First-principles data

magnesium gallium titanium oxide Mg₃Ga₂Ti₂O₁₀ [No. 15] / a learned potential, on a structure that the potential relaxed and DFT didn't / MLIP-relaxed volume (no DFT relaxation) 10.68 Å³/atom / MLIP formation energy (MLIP-relaxed structure, no DFT relaxation) -2.905 eV per atom / ΔE_MLIP vs. competing phases (MLIP-relaxed, not DFT-relaxed) 69 meV atom⁻¹
silver gallium telluride AgGa₂Te₄ [No. 166] / r²SCAN+rVV10 / formation energy from the elements -0.2 eV per atom
copper titanium telluride Cu₂TiTe₄ [No. 164] / r²SCAN+D4 / average volume per atom 25 Å³/atom
Ruddlesden–Popper KLaTiO₄ / DFT-r2SCAN / bulk modulus K 103 GPa
Ti₃W₂NiCu₃ intermetallic [No. 63] / DFT-r2SCAN / net magnetization 0.0 Bohr magnetons per atom
Ba₆Pb₂Ti₃SnO₁₈ [No. 8] / DFT-r2SCAN / formation energy from the elements -2.7 eV per atom
SrPt4P6 [C2/c] / DFT-r2SCAN / shear modulus G 79 GPa / tensile modulus 202 GPa
RbNaTlGaF₆ [No. 216] / DFT-r2SCAN / formation energy from the elements -2.9 eV per atom
zirconium palladium antimonide ZrPdSb [No. 62], (210) surface / DFT-r2SCAN / work function φ 4.2 eV
nickel gallium germanide Ni₃Ga₂Ge [No. 187] / DFT-r2SCAN / net magnetization 0.0 Bohr magnetons per atom
Sc₈CN₃ [No. 166], (0001) surface / DFT-r2SCAN (remark: on (0001), nearest to Sc) / r²SCAN barrier height Eb for dissociative chemisorption of gaseous H₂ 0.19 eV / r2SCAN transition-state energy for H₂ dissociation 0.19 eV
FeGa intermetallic [No. 53], (112) surface / DFT-r2SCAN / work function φ 4.5 eV
GdAg₇ZnSn₃Te₄Se₈ [No. 1] / DFT-r2SCAN / average volume per atom 29 Å³/atom
LiCd2Zn2AlS6 [P1] / r²SCAN+rVV10 / calculated band gap Eg 2.8 eV
calcium magnesium tin sulfide CaMgSnS₄ [No. 26], (101) surface / r²SCAN+rVV10 / surface energy per unit area 0.8 J/m2
Ba₆ZnSnON [No. 3] / DFT-r2SCAN / largest atom-resolved magnetic moment 0.52 μ_B / magnetization 0.00 T / min(E_non-FM) − EFM -95 meV per magnetic atom